We ran r2SCAN+SOC on K<sub>2</sub>CeSc<sub>2</sub>S<sub>6</sub> (C2/m, no. 12) and found that its SOC-induced valence-band spin splitting is 0.00 meV, its spin-splitting parameter α of the valence band is 0.00 eV Å, its conduction-band spin splitting is 0.00 meV and its k-linear conduction-band spin-splitting coefficient is 0.00 eV Å.